formula  theory  remark  result
the reaction CH2OH* → CHOH* + H* on Mo(321)  harmonic transition-state theory on rev-vdW-DF2  this method missed its lab check on barriers  log10 of the forward rate constant in s⁻¹ (200 °C) 6.3; log10 of the forward rate constant in s⁻¹ (300 °C) 7.4; log10 of the forward rate constant in s⁻¹ (400 °C) 8.1; log10 of the backward rate constant in s⁻¹ (300 °C, per site at unit coverages) 5.5
reaction CH₂CHC(C)O* + O* → CHCHC(C)O* + OH* on the Ru(10-15) surface  harmonic transition-state theory on RPBE//rev-vdW-DF2  -  log10 of the forward rate constant in s⁻¹ (200 °C, per site at unit coverages) -7.1; log10 of the forward rate constant in s⁻¹ (300 °C, per site at unit coverages) -3.6; log10 of the forward rate constant in s⁻¹ (400 °C, per site at unit coverages) -1.2; log10 of the backward rate constant in s⁻¹ (300 °C, per site at unit coverages) 1.5